According to r2SCAN+rVV10, Si(111), each top Si atom capped by one H, after adsorption of 2.6 HCl nm⁻² (1.15 nm² cell) (remark: a rebuilt layer, which a real surface needn't reach; from a provisional projection) has a mean H-Si ICOHP (added H bonded to 1 Si) of -6.12 eV and a mean H-Si bond order ICOBI (added H bonded to 1 Si) of 0.92.